DFT results

- Al3Rh2Ir in P4/mmm, (101)-oriented surface, 11.3 Å slab: PBEsol DOS within ~0.2 eV of E_F 0.309 states/eV per atom
- Zn4Sc5La, film with its surfaces parallel to the (101) planes, thickness: approx. 10 Å, indexing: ordered cell, substitution: Zr for outermost Sc: PBEsol DOS within ~0.2 eV of E_F 1.302 states/eV per atom
- AlCu2Ag in Pmmn: HSE06 DOS within ~0.2 eV of E_F 0.274 states/eV per atom
- Ru4CoAl5 in P4/mmm, (110) surface, 4.2 Å film: r2SCAN DOS within ~0.2 eV of E_F 0.704 states/eV per atom, spin polarization near the Fermi level -19.12 %, largest atomic spin magnetic moment 1.805 Bohr magnetons
- TiNb in P4/nmm, (001) surface, 19.3 Å film: LDA DOS within ~0.2 eV of E_F 1.584 states/eV per atom
- CuPt2Co in P4/mmm, (110)-oriented surface, 3.8 Å slab: PBEsol DOS within ~0.2 eV of E_F 1.100 states/eV per atom, spin polarization near the Fermi level -53.37 %, largest atomic spin magnetic moment 2.105 Bohr magnetons
- SnNi2As in Pmmn, (001)-oriented surface, 13.0 Å slab: LDA DOS within ~0.2 eV of E_F 0.616 states/eV per atom
- Ni2Zr3Si4 in C2/m, (010)-oriented surface, 7.8 Å slab: HSE06 DOS within ~0.2 eV of E_F 0.295 states/eV per atom
- Al3CuNi2 in P4/mmm, (110)-oriented surface, 4.1 Å slab: HSE06 (remark: doubtful) DOS within ~0.2 eV of E_F 0.377 states/eV per atom
- Al5CuNi4 in P4/mmm, (110)-oriented surface, 8.2 Å slab: PBEsol (remark: doubtful) DOS within ~0.2 eV of E_F 0.448 states/eV per atom
- AlV2C in R3m, (11-20)-oriented surface, 5.8 Å slab: HSE06 DOS within ~0.2 eV of E_F 0.373 states/eV per atom
- SrLa4Se5 in I4/mmm, (110) surface, 6.0 Å film: r2SCAN DOS within ~0.2 eV of E_F 0.480 states/eV per atom
- GaZn2Au in P4/mmm: vdW-DF2 (remark: doubtful: it relaxed to a cell whose proportions differ from the given one's by over 8%) DOS within ~0.2 eV of E_F 0.345 states/eV per atom, mean Fermi velocity ⟨v_F⟩ 9.164 10⁵ m/s
- NiNb in P4/mmm, (110)-oriented surface, 3.8 Å slab: HSE06 DOS within ~0.2 eV of E_F 0.685 states/eV per atom
- VTaSi in Pnma, (001)-oriented surface, 3.9 Å slab: r2SCAN DOS within ~0.2 eV of E_F 0.646 states/eV per atom
- AgPd3Te in P21/m: r²SCAN+SOC DOS within ~0.2 eV of E_F 0.357 states/eV per atom
- VHf2C3 in P-3m1: HSE06 DOS within ~0.2 eV of E_F 0.254 states/eV per atom
- Zr2HfSc in Pnma, (001)-oriented surface, 19.2 Å slab: HSE06 DOS within ~0.2 eV of E_F 0.618 states/eV per atom
- VO2 in I4/m, (100)-oriented surface, 15.0 Å slab: r2SCAN DOS within ~0.2 eV of E_F 0.402 states/eV per atom, spin polarization near the Fermi level 100 %, largest atomic spin magnetic moment 1.104 Bohr magnetons
- BiMg2N in R-3m, (11-20)-oriented surface, 8.2 Å slab: PBEsol DOS within ~0.2 eV of E_F 0.430 states/eV per atom
- Hf2ZnC in P63/mmc, (10-10) surface, 11.2 Å film: LDA DOS within ~0.2 eV of E_F 0.726 states/eV per atom
- CrW3V4 in P4/mmm: r2SCAN DOS within ~0.2 eV of E_F 0.875 states/eV per atom
- AlPd2Sc4 in R-3m, (0001)-oriented surface, 7.3 Å slab: r2SCAN DOS within ~0.2 eV of E_F 0.767 states/eV per atom
- Ru2HfGe in Fm-3m, (110)-oriented surface, 6.6 Å slab: HSE12s (remark: doubtful) DOS within ~0.2 eV of E_F 0.493 states/eV per atom
- WNb2 in I4/mmm, (001)-oriented surface, 9.7 Å slab: LDA DOS within ~0.2 eV of E_F 1.345 states/eV per atom
- Cu3AgTi2 in P3m1, (11-20)-oriented surface, 8.1 Å slab: PBEsol DOS within ~0.2 eV of E_F 0.872 states/eV per atom
- Hf2S3 in C2/m, (010)-oriented surface, 21.2 Å slab: WC DOS within ~0.2 eV of E_F 0.338 states/eV per atom
- Sr2MgZn in Fm-3m, (110) surface, 5.6 Å film: HSE06 (remark: doubtful) DOS within ~0.2 eV of E_F 0.585 states/eV per atom
- NiAu2Sn4 in C2/m: LDA DOS within ~0.2 eV of E_F 0.384 states/eV per atom
- Ga2PdRhLa in P4/nmm, (100)-oriented surface, 8.7 Å slab: r2SCAN DOS within ~0.2 eV of E_F 0.708 states/eV per atom
- PdIrSi2 in P21/m, (010)-oriented surface, 8.8 Å slab: r2SCAN DOS within ~0.2 eV of E_F 0.428 states/eV per atom
- YPt2Cu in I4/mmm, (100) surface, 6.1 Å film: HSE06 (remark: doubtful) DOS within ~0.2 eV of E_F 0.347 states/eV per atom